First-principles data

* bixbyite In2O3 [Ia-3], Al on In's site next to N on O's site, in its lowest form at each charge: r2SCAN meta-GGA (remark: the supercell may bias an open shell's anisotropy; not checked against measurements) biaxial strain coefficient of the defect formation energy ((001) plane, tensile positive), lowest value over all orientations, charge state 0 76 meV/%, (dE_f/dε_∥)_max over orientations, (001) biaxial strain, tension positive, q = 0 129 meV/%, strain derivative of the defect formation energy for uniaxial stress along [110] (tensile strain positive), charge state 0, minimum over defect orientations 22 meV/%, strain derivative of the defect formation energy for uniaxial stress along [110] (tensile strain positive), charge state 0, maximum over defect orientations 51 meV/%
* SiFI2(ads) → SiI2(ads) + F(ads) on Si-terminated C54-phase TiSi2(111): optB88-vdW//rev-vdW-DF2 (remark: the same calculation in rev-vdW-DF2 missed its lab check) transition-state energy relative to the adsorbed reactant 0.52 eV
* the gas-phase dissociation SnFBr → SnF + Br: r²SCAN-D4//ωB97X-D3(BJ) (remark: not checked against measurements) ΔE_diss(0 K) 3.57 eV
* α-cristobalite SiO2(101) with 4.9 single silanols per nm², band of the Hf-Cl stretch of Cl bonded to Hf (one mode per cell) at the reacting site after the step O-HfCl3* + H2O → O-HfCl2(OH)* + HCl (earlier: HfCl4 binds at O-H and loses Cl as HCl), 1.6 nm² cell: rev-vdW-DF2 (remark: such values missed their lab check in r2SCAN+rVV10; the product may have lower forms; less sure, as it couples to atoms that were held) harmonic vibrational wavenumber ν̃ 363 1/cm
* Cu(111) with adsorbed CH3C(O)CHC(O)CH2O: rev-vdW-DF2 shortest O-Cu distance (adsorbate O, surface Cu) 2.00 angstrom, maximum C-C bond length within the adsorbate 1.52 angstrom, longest C-O bond length in the adsorbate 1.44 angstrom
* Cl-covered m-HfO2(-111) (terminal: 2.3 nm⁻², bridging: 6.9 nm⁻²), (dimethylamino)trimethylsilane adsorbed, 1.31 nm² cell: r²SCAN+rVV10 (remark: includes the strain of a crowded layer) closest H···Cl contact, H of the molecule to Cl of the surface 2.81 angstrom, net molecular charge in the adsorbed state (Bader partitioning) 0.01 e
* reaction Mo(CH3C(CH2)(CH3)N)* → Mo* + CH3C(CH2)(CH3)N* on Si-terminated tetragonal MoSi2(112): harmonic transition-state theory on r²SCAN+rVV10//rev-vdW-DF2 (remark: the same calculation in rev-vdW-DF2 missed its lab check on barriers; the surface itself rearranges; no saddle, and the path may rise further) lg(k_rev/s⁻¹) at 300 °C, site-normalised, unit coverages 5.6
* bare W(110), N atom (in C6H18N3Ti; bonded to 2 C and Ti) of the adsorbed product of the step Ti(NMe2)4 → Ti(NMe2)3* + NMe2*, coverage 0.88 per nm²: RPBE ΔSCF on r²SCAN+rVV10 geometries (remark: its lab check passed, but had no case like this; the product may have lower forms) E_B(N 1s) (E_F = 0, calibrated to one experimental line) 397.77 eV